Ca2HFBr2 (space group P-4m2)
functional: MVS
electron band mass: 0.73 mₑ

Sr4PbS5 (space group I4/mmm)
functional: TASK
electron band mass: 0.26 mₑ